Calculated properties

At the PBEsol level, ordered Ta0.5Nb0.5N [No. 174] (+3% [0001] uniaxial strain, lateral dimensions fixed) shows a density of electronic states g(E) within roughly 0.4 eV on either side of the Fermi level of 0.141 states/eV per atom, an E_strained − E_unstrained of 18.64 meV/atom and a uniaxial normal stress (compression negative) of 17.58 GPa.
According to LDA, Al2Sc5P7 [No. 12] ((010) plane strained biaxially by +2%) has a density of electronic states g(E) within roughly 0.4 eV on either side of the Fermi level of 0.182 states/eV per atom.
At the PBE level, FeZrH2 [No. 63] shows a density of electronic states g(E) within roughly 0.4 eV on either side of the Fermi level of 0.455 states/eV per atom and a maximum spin magnetic moment on a single atom of 1.592 μ_B.
At the LDA level, Ti3TaSe8 [No. 164] shows a density of electronic states g(E) within roughly 0.4 eV on either side of the Fermi level of 0.387 states/eV per atom.